Crystal & Space group & Theory & Magnetic moment per atom [Bohr magnetons per atom] \\
\hline
Hg3NbF6 & P-31m & rev-vdW-DF2 & 0.00 \\
Cs₃AgSi₄ & Pmmn, orthorhombic & DFT (r2SCAN) & 0.00 \\